Computed values

1. KSeO4F (P-1, No. 2): r²SCAN CBM effective mass 2.58 m_e
2. Ti3Fe4Ga (P4/mmm, No. 123), Va_Fe^{0} (8-fold site), pure-element reservoirs, 32-atom supercell: MACE-MPA-0 (machine-learned potential) (remark: doubtful: a label or description may not fit the structure that was computed) formation enthalpy 1.02 eV